Calculated properties

## loss of one Cl atom from adsorbed WOCl2 to the W(110) surface, leaving WOCl* and Cl*
rev-vdW-DF2 results
TS W···Cl distance (bond cleavage): 2.79 angstrom
transition-state imaginary-mode wavenumber with immobile slab atoms, sign dropped: 80 cm⁻¹
q_Bader(ads) at the TS: -1.06 e
zero-point energy contribution to the forward activation barrier: -0.01 eV